## 3C-SiC (space group F-43m) doped with 1.5×10²¹ cm⁻³ Tl occupying 3.12% of the C sites, periodic dopants in charge state q = 0, undoped lattice parameters from r2SCAN, w/o SOC
HSE06 on r2SCAN geometries results
remark: not checked against measurements
computed mean energy of the second-lowest minority-spin impurity band in the gap (above the valence band edge): 2.33 eV
computed bottom of the second-lowest minority-spin impurity band in the gap (above the valence band edge): 2.12 eV
computed top of the second-lowest minority-spin impurity band in the gap (above the valence band edge): 2.53 eV
filling of the second-lowest minority-spin impurity band in the gap: 50 %
share on Tl of the second-lowest minority-spin impurity band in the gap: 31 %
share on Tl's neighbors of the second-lowest minority-spin impurity band in the gap: 26 %

## orthorhombic Hf0.5Zr0.5O2 between TiN(111) electrodes with 5.6 more O per nm², O vacancy (1.5 Å outside the electrode's outer plane that the polarization points towards; nearest its centre are N at 0.0 Å, Hf at 2.1 Å and Ti at 2.1 Å) in a stack
PBEsol on r2SCAN geometries results
remark: atoms' shifts narrowly missed their lab check; one small model of the interface; the oxide has a head-to-head domain wall; includes a wider rearrangement of the stack; atoms move off their sites
initial-state O 1s binding-energy shift caused by the defect (one atom 3.3 Å from the defect's centre): -0.13 eV
initial-state O 1s binding-energy shift caused by the defect (one atom 3.4 Å from the defect's centre): -0.08 eV

## RhCl(CO)₂ + Cl₂ → RhCl₃(CO)₂ (gas phase, oxidative addition)
r2SCAN-D4 on a saddle from the learned potential OrbMol-v2 results
remark: not checked against measurements; DFT didn't confirm this saddle
transition-state electronic energy relative to the separated reactants (singlet path): -50.1 kJ/mol

## C-type scandium oxide, Er replacing Sc, Wyckoff position 24d, coordinated by 6 O at an average distance of 2.12 Å
r2SCAN meta-GGA results
remark: this charge state isn't settled
distance from the Er atom to its nearest neighbour, O (charge +1): 2.12 Å
displacement of the Er atom from the lattice site (charge +1): 0.03 Å

## α-SiO₂ (cristobalite) (101) with 4.9 surface Si-CH₃ moieties per nm², etch step (*O)3Si(CH3) + HF(g) + H2O(g) → (*O)3SiF + CH4(g) + H2O(g) (HF replacing CH3, with H2O as the proton's relay), 1.63 nm² surface cell
transition-state theory on HSE06-D3(BJ)//r2SCAN+rVV10 with a ωB97M-V cluster correction results
remark: r2SCAN+rVV10 missed its lab check on barriers
log10 of the rate constant of crossing the barrier in s⁻¹ (from the adsorbed state, 25 °C): -24.4
log10 of the rate constant of crossing the barrier in s⁻¹ (from the adsorbed state, 250 °C): -9.3
log10 of the rate constant of crossing the barrier in s⁻¹ (from the adsorbed state, 600 °C): -1.2

## hexagonal La2O3 [P-3m1], Sb on La's site, net spin 0 μB at charge 0 and 1 μB at charge -1
HISS results
remark: one charge is never the lowest (negative U); such values missed their lab check
relaxation energy (charge 0, from the geometry of charge -1): 2.19 eV
Huang Rhys factor (charge 0, from the geometry of charge -1): 74
effective phonon energy (charge 0, along the 0/-1 configuration coordinate): 27 meV
effective phonon energy (charge -1, along the 0/-1 configuration coordinate): 19 meV

## aluminum nitride, complex formed by Mg replacing Al and Zr replacing Al, charge -1, spin 1/2, about Cs symmetry, nucleus: N with 3 Al at 1.86 to 1.87 Å and 1 Zr at 2.25 Å, 2.25 Å from the atom with the most spin
r2SCAN on HSE06 geometries results
remark: in a test radical the isotropic part was over 25% off the all-electron value
isotropic ¹⁴N hyperfine coupling a: -0.50 MHz
axial ¹⁴N hyperfine coupling b (A∥ = a + 2b): 1.43 MHz

## hydroxylated m-ZrO₂(1̄11) at a bridging OH coverage of 4.5 nm⁻², C atom (bonded to 2 H, N and C; one of 4 alike) of intact adsorbed Zr(NEtMe)4, surface coverage 0.75 nm⁻²
r2SCAN+rVV10 results
remark: a bond of the surface opens
shortest bond length C-H: 1.09 Å
longest bond length C-H: 1.11 Å
bond length C-N: 1.47 Å
bond length C-C: 1.52 Å
height above the adsorbate-free surface's top heavy atom: 1.6 Å

## amorphous Ga2O3, O atom (bonded to 2 Ga; 2.67 Å from the defect) at interstitial H (charge -1; as a hydroxyl; nearest metals Ga at 2.3 Å, Ga at 2.3 Å, Ga at 2.4 Å, Ga at 2.5 Å and Ga at 2.9 Å)
r2SCAN meta-GGA results
remark: such values missed their lab check; a learned potential made the glass; metals trap two of the electrons; includes a lasting rearrangement of the glass
quadrupole coupling C_Q of ¹⁷O: -5.54 MHz
field-gradient asymmetry η: 0.77

## Si(100)-(2×1):H (one H per dimer atom), reaction Si-H* + Zr(NEtMe)4 → Si-Zr(NEtMe)3* + HNEtMe (ligand exchange on a hydrogen-ended surface), 1.18 nm² supercell
r2SCAN+rVV10 results
change in the cell's outward dipole (after the step, with any gaseous product gone, from the surface before the step): 0.61 e Å

## Al2O3 on In-terminated InP(001), In dangling bond (backed by two P and one O) (charge +1; 0.6 Å into the InP from the interface; nearest its centre are In at 0.0 Å, O at 2.1 Å and O at 2.3 Å) in a stack
PBEsol on HSE06 geometries results
remark: atoms' shifts narrowly missed their lab check; one small model of the interface; the defect has rebonded away from its first site
initial-state Al 2p binding-energy shift caused by the defect (one atom 3.5 Å from the defect's centre): 0.23 eV
initial-state O 1s binding-energy shift caused by the defect (one atom 3.7 Å from the defect's centre): 0.11 eV
initial-state In 3d binding-energy shift caused by the defect (one atom 3.8 Å from the defect's centre): 0.24 eV
initial-state In 3d binding-energy shift caused by the defect (one atom 3.9 Å from the defect's centre): 0.32 eV
initial-state O 1s binding-energy shift caused by the defect (one atom 4.0 Å from the defect's centre): 0.20 eV
initial-state In 3d binding-energy shift caused by the defect (one atom 4.1 Å from the defect's centre, the lower in value of 2 sorts there): 0.05 eV

## non-crystalline In-Ga oxide of metal composition In:Ga = 3:1, O atom (bonded to 3 In and 1 Ga; 3.88 Å from the defect) at interstitial H (charge -1; as H on metal; nearest metals In at 1.8 Å, In at 1.9 Å, Ga at 2.8 Å, In at 3.1 Å and In at 3.4 Å)
LAK on r2SCAN geometries results
remark: such values missed their lab check; a learned potential made the glass; usually not the lowest form at this charge
quadrupole coupling C_Q of ¹⁷O: -2.26 MHz